Simulation summary

4H-SiC in P63mc, Be on Si's site next to N on C's site, 4H polytype, charge -1, on the Si site with 4 C at 1.89 to 1.90 Å and the C site with 4 Si at 1.88 to 1.90 Å, atom: Be with 3 C at 1.85 to 1.86 Å and 1 N at 2.09 Å, part of the defect by r2SCAN → ground-state Bader charge of Be 1.64 e
Ta4N3 in I4/mmm, No. 139, Be diffusing interstitially, vacancy-ordered rock-salt structure by r2SCAN → Bader atomic charge of beryllium in the transition-state configuration 0.75 e, Be magnetic moment at the saddle point 0 μB, relaxation volume at the saddle point 10.5 Å^3, closest Be-Ta contact in the saddle-point configuration 2.04 Å
NbC in Fm-3m, Be on C's site by r2SCAN → net Bader charge of beryllium -0.01 e, Be magnetic moment 0 μB, relaxation volume 3.5 Å^3, shortest beryllium-niobium distance 2.33 Å
BN in F-43m, No. 216, (O_{N}–Be_{B}) defect complex, charge 0, atom: Be with 3 N at 1.63 Å and 1 O at 1.70 Å, part of the defect by r2SCAN → ground-state Bader charge of Be 1.67 e